formula, space group, method, remark, highest zone-center phonon [cm⁻¹]
CaPbF6, R-3, SevenNet-0 (machine-learned potential), doubtful: it relaxed to a cell whose proportions differ from the given one's by over 8%; without LO-TO splitting, 523